DFT results

Compound, Symmetry, Case, Theory, Remark, Result
one aluminum atom incorporated on the zirconium sublattice of ZrSi₂ at 4.3 Å below the silicon-terminated (021) face, -, axes c < a < b, r²SCAN+rVV10 on rescaled rev-vdW-DF2 geometries, "the same calculation in rev-vdW-DF2 missed its lab check on pure metals; reference state: metastable, as a structure with a displaced host atom lies lower", "segregation energy (from the like site 4.6 Å deep, negative if this site is favored) 0.10 eV"
phosphorus substituting for a single silicon atom 3.1 Å beneath the nickel-terminated (100) surface of delta-Ni₂Si, -, b < a < c setting, rev-vdW-DF2, this method missed its lab check on pure metals, "segregation energy (from the like site 3.5 Å deep, negative if this site is favored) -0.07 eV"
Ru, P63/mmc, Be on Ru's site at the coherent twin boundary on (10-11), PBEsol on r²SCAN geometries, not checked against measurements, "segregation energy (on the tighter site in the fault plane, negative if bound) -0.751 eV"
CdS, P63mc, "interstitial Cu at the I2 stacking fault on (0001), charge +1", PBEsol on r²SCAN geometries, not checked against measurements, "segregation energy (on the lowest site in the fault, negative if bound, from the side of the polar fault on which the guest's energy is lower) -0.005 eV"
Ge, "Fd3̄m, #227", "interstitial gold at an intrinsic stacking fault on the (111) plane, in the q = +1 charge state", PBEsol on rescaled r²SCAN geometries (VASP), not checked against measurements; the reference site may not be converged, "segregation energy (on the lowest site in the fault, negative if bound) -0.248 eV"
RuAl, Pm-3m, "Ta on Ru's site at the antiphase boundary on (112), with a shift of 1/2[11-1], after sliding sideways from the ideal structure", PBEsol on r²SCAN geometries, not checked against measurements, "segregation energy (on the site nearest the fault plane, negative if bound) -1.012 eV"
Ta, "Im3̄m, #229", "aluminum on a tantalum site at a coherent twin boundary (CTB) on (112), with an in-plane translation away from the ideal structure", RPBE on r²SCAN geometries, not checked against measurements; the reference site may not be converged, "segregation energy (on the site nearest the fault plane, negative if bound) -0.098 eV"
InN, P63mc, "interstitial Cu at the I2 stacking fault on (0001), charge +1", DFT-r2SCAN, not checked against measurements, "segregation energy (on the lowest site in the fault, negative if bound, from the side of the polar fault on which the guest's energy is lower) -0.106 eV"
Zr, "P6₃/mmc, #194", Fe substituting for Zr at the I2 intrinsic stacking fault on (0001), DFT-r2SCAN, not checked against measurements, "segregation energy (on the site nearest the fault plane, negative if bound) -0.102 eV; segregation energy (on the lowest site near the fault, negative if bound) -0.126 eV"
Co/Si-terminated CoSi(100) with one Co atom 0.1 Å below the surface replaced by Ru, -, -, r²SCAN+rVV10 on rescaled rev-vdW-DF2 geometries, the same calculation in rev-vdW-DF2 missed its lab check on pure metals; the slab may have a lower magnetic state, "segregation energy (from the like site 4.3 Å deep, negative if this site is favored) -0.45 eV"
InAs, "F4̄3m, #216", "oxygen on an arsenic site at a coherent twin boundary (CTB) on (111), rotational twin, defect charge q = +1", DFT-r2SCAN, not checked against measurements, "segregation energy (on the site nearest the fault plane, negative if bound, from the side of the polar fault on which the guest's energy is lower) -0.045 eV"
one phosphorus atom incorporated on the niobium sublattice of NbSi₂ at 0.7 Å below the silicon-terminated (101̄2) face, -, relaxed P position: off-site, rev-vdW-DF2, "this method missed its lab check on pure metals; reference state: metastable, as a structure with a displaced host atom lies lower", "segregation energy (from the like site 4.1 Å deep, negative if this site is favored) -2.00 eV"
BN, "F4̄3m, #216", "carbon on a boron site at a coherent twin boundary (CTB) on (111), rotational twin, defect charge q = +1", PBEsol on r²SCAN geometries, not checked against measurements, "segregation energy (on the site nearest the fault plane, negative if bound, from the side of the polar fault on which the guest's energy is lower) 0.074 eV; segregation energy (on the lowest site near the fault, negative if bound, from the side of the polar fault on which the guest's energy is lower) -0.021 eV"
ZnO, "P6₃mc, #186", "P_O at the inversion domain boundary with the IDB* structure on the (101̄0) plane, in the q = -1 charge state", PBEsol on r²SCAN geometries, not checked against measurements, "segregation energy (on the site nearest the fault plane, negative if bound) 0.075 eV; segregation energy (on the lowest site near the fault, negative if bound) -0.020 eV"
one carbon atom incorporated on the tantalum sublattice of TaSi₂ at 1.2 Å below the silicon-terminated (101̄2) face, -, relaxed C position: off-site, r²SCAN+rVV10 on rescaled rev-vdW-DF2 geometries, "the same calculation in rev-vdW-DF2 missed its lab check on pure metals; metastable, as the impurity lies lower away from the site; reference state: a host atom moved far off its site; reference state: metastable, as the impurity lies lower away from the site", "segregation energy (from the like site 4.2 Å deep, negative if this site is favored) -1.85 eV"
Si, "P6₃/mmc, #194", "interstitial Na at the I3 (T2) stacking fault on (0001), in the q = +1 charge state", HSE06 on r²SCAN geometries (VASP), not checked against measurements, "segregation energy (on the lowest site in or beside the fault, negative if bound) 0.008 eV"